DFT results

Q: What does PBEsol give for CdPd5 (space group Cmmm)?
A: The density of states within about 0.2 eV of the Fermi energy is 1.135 states/eV per atom, the Voigt–Reuss–Hill shear modulus is 55.75 GPa, the Young's modulus E in the Hill approximation is 151.6 GPa, the polycrystalline Poisson's ratio ν (Hill average) is 0.360, the longitudinal sound velocity vl (polycrystalline) is 4.644 km s⁻¹ and the transverse wave speed cT in a polycrystalline solid is 2.175 km s⁻¹.

Task: estimate the r2SCAN result for Co3InMn2 (space group Cmmm).
Answer: density of states within about 0.2 eV of the Fermi energy 0.553 states/eV per atom, spin polarization P close to the Fermi level -9.65 % and largest atomic spin magnetic moment 3.430 Bohr magnetons

Task: estimate the optB88-vdW result for HfMgN4Sc2 (space group P2/m) (under uniaxial strain of +3% in the [100] direction).
Answer: density of states within about 0.2 eV of the Fermi energy 0.034 states/eV per atom

Q: What does PBEsol give for CuHfRuSi2 (space group I-4m2) (+1.5% (001) biaxial strain)?
A: The density of states within about 0.2 eV of the Fermi energy is 0.637 states/eV per atom, the E_strained − E_unstrained is 4.498 meV per atom and the ⟨σ∥⟩ (tension positive) is 3.402 GPa.

Task: estimate the PBEsol result for Co2C (space group Pnnm).
Answer: density of states within about 0.2 eV of the Fermi energy 0.918 states/eV per atom

Task: estimate the PBEsol result for Cu2PbSe2Te (space group Imm2).
Answer: density of states within about 0.2 eV of the Fermi energy 0.620 states/eV per atom, Voigt–Reuss–Hill shear modulus 13.65 GPa, Young's modulus E in the Hill approximation 37.92 GPa, polycrystalline Poisson's ratio ν (Hill average) 0.389, longitudinal sound velocity vl (polycrystalline) 3.329 km s⁻¹ and transverse wave speed cT in a polycrystalline solid 1.417 km s⁻¹

Task: estimate the r²SCAN+SOC result for AlC2TiV4 (space group P-6m2).
Answer: density of states within about 0.2 eV of the Fermi energy 0.849 states/eV per atom

Task: estimate the MGGAC result for Ga3NPSb (space group P3m1).
Answer: density of states within about 0.2 eV of the Fermi energy 0.129 states/eV per atom

Q: What does r²SCAN+rVV10 give for Mo7Ti (space group P4/mmm) ((001) biaxial strain, ε∥ = -3%, ε⊥ = 0)?
A: The density of states within about 0.2 eV of the Fermi energy is 0.456 states/eV per atom, the E_strained − E_unstrained is 57.73 meV per atom and the ⟨σ∥⟩ (tension positive) is -21.44 GPa.

Q: What does r²SCAN+rVV10 give for GeScSe3 (space group Cmc2_1) (+1% (010) biaxial strain)?
A: The density of states within about 0.2 eV of the Fermi energy is 0.239 states/eV per atom, the E_strained − E_unstrained is 1.706 meV per atom and the ⟨σ∥⟩ (tension positive) is 1.156 GPa.

Task: estimate the HSE06 result for AgCuIn4 (space group P4/mmm) (lattice parameters set to AuAgIn4 values).
Answer: density of states within about 0.2 eV of the Fermi energy 0.356 states/eV per atom

Task: estimate the MS-PBEl result for LaPt2Al2 (space group I4/mmm).
Answer: density of states within about 0.2 eV of the Fermi energy 0.633 states/eV per atom

Task: estimate the SCAN result for RhIn2 (space group Fm-3m).
Answer: density of states within about 0.2 eV of the Fermi energy 0.490 states/eV per atom and average Fermi velocity 8.887 10⁵ m/s

Q: What does HSE06 give for CCuLa2 (space group Immm) (lattice parameters set to La2RuC values)?
A: The density of states within about 0.2 eV of the Fermi energy is 0.529 states/eV per atom and the average Fermi velocity is 3.982 10⁵ m/s.

Task: estimate the HSE06 result for AuHfTi2 (space group P4/mmm) (lattice parameters set to HfZr2Au values).
Answer: density of states within about 0.2 eV of the Fermi energy 0.494 states/eV per atom and average Fermi velocity 2.751 10⁵ m/s

Task: estimate the HSE06 result for AgMgSr2 (space group P4/mmm).
Answer: density of states within about 0.2 eV of the Fermi energy 0.715 states/eV per atom

Q: What does MS-B86bl give for CoFeSiTi (space group F-43m) (+1.5% (001) biaxial strain)?
A: The density of states within about 0.2 eV of the Fermi energy is 0.414 states/eV per atom, the average Fermi velocity is 2.564 10⁵ m/s, the spin polarization P close to the Fermi level is 100 %, the largest atomic spin magnetic moment is 0.673 Bohr magnetons, the E_strained − E_unstrained is 3.336 meV per atom and the ⟨σ∥⟩ (tension positive) is 3.216 GPa.

Task: estimate the SCAN+rVV10 result for YCuSn (space group P63mc) (on the lattice of YAuSn).
Answer: density of states within about 0.2 eV of the Fermi energy 0.138 states/eV per atom

Q: What does optB88-vdW give for CHf2Sn MAX phase (space group P6_3/mmc) (shear strain of +6.75% between the [1-100] and [0001] directions)?
A: The density of states within about 0.2 eV of the Fermi energy is 0.382 states/eV per atom.

Q: What does r²SCAN+SOC give for Ge3Si2C (space group P3m1) (+2.4% biaxial strain in the (11-20) plane)?
A: The density of states within about 0.2 eV of the Fermi energy is 0.064 states/eV per atom, the E_strained − E_unstrained is 13.62 meV per atom and the ⟨σ∥⟩ (tension positive) is 4.823 GPa.

Q: What does vdW-DF3-opt1 give for CFeY2Zn (space group P4/mmm) (uniaxial ε_[110] = +3.6%, ε⊥ = 0)?
A: The density of states within about 0.2 eV of the Fermi energy is 0.445 states/eV per atom, the E_strained − E_unstrained is 10.43 meV per atom and the uniaxial stress (tension positive) is 5.624 GPa.

Task: estimate the r²SCAN+rVV10 result for AlCo2Si2 (space group P-3m1) ((10-10) biaxial strain, ε∥ = +1.5%, ε⊥ = 0).
Answer: density of states within about 0.2 eV of the Fermi energy 0.292 states/eV per atom

Task: estimate the HSE06 result for Pt4Ti3 (space group I4/mmm) (uniaxial ε_[100] = +1.6%, ε⊥ = 0).
Answer: density of states within about 0.2 eV of the Fermi energy 0.487 states/eV per atom, E_strained − E_unstrained 3.130 meV per atom and uniaxial stress (tension positive) 3.897 GPa

Task: estimate the optB88-vdW result for GeSe6TiZr (space group R3).
Answer: density of states within about 0.2 eV of the Fermi energy 0.383 states/eV per atom

Task: estimate the TM result for AgCo2Zr2 (space group Immm).
Answer: density of states within about 0.2 eV of the Fermi energy 0.701 states/eV per atom, spin polarization P close to the Fermi level 6.82 % and largest atomic spin magnetic moment 0.606 Bohr magnetons

Q: What does HISS give for Nb4RuAlN2 (space group P-6m2)?
A: The density of states within about 0.2 eV of the Fermi energy is 0.414 states/eV per atom.

Q: What does r2SCAN give for Mo2W (space group Cmme)?
A: The density of states within about 0.2 eV of the Fermi energy is 0.522 states/eV per atom, the free-carrier plasma energy averaged over all directions is 7.762 eV and the directionally averaged resistivity–mean free path product is 7.332 10⁻¹⁶ Ω m².

Q: What does LAK give for MoSiV2 (space group P4_2/mmc)?
A: The density of states within about 0.2 eV of the Fermi energy is 0.577 states/eV per atom.

Q: What does r2SCAN give for Ge4PbSi3 (space group R3m)?
A: The density of states within about 0.2 eV of the Fermi energy is 0.116 states/eV per atom.

Q: What does r2SCAN give for Cr6N2PdPt (space group Fm-3m) (shear strain of +6.75% between the [001] and [110] directions) (remark: doubtful: two programs disagree under PBEsol)?
A: The density of states within about 0.2 eV of the Fermi energy is 0.585 states/eV per atom, the largest atomic spin magnetic moment is 2.287 Bohr magnetons and the E_strained − E_unstrained is -217.8 meV per atom.

Task: estimate the HSE06 result for Cu2GaRh (space group P4/mmm) (under uniaxial strain of +1% in the [110] direction).
Answer: density of states within about 0.2 eV of the Fermi energy 0.167 states/eV per atom, average Fermi velocity 8.536 10⁵ m/s, E_strained − E_unstrained 0.962 meV per atom and uniaxial stress (tension positive) 2.493 GPa

Task: estimate the HSE06 result for CuTaTi (space group P4/nmm).
Answer: density of states within about 0.2 eV of the Fermi energy 0.728 states/eV per atom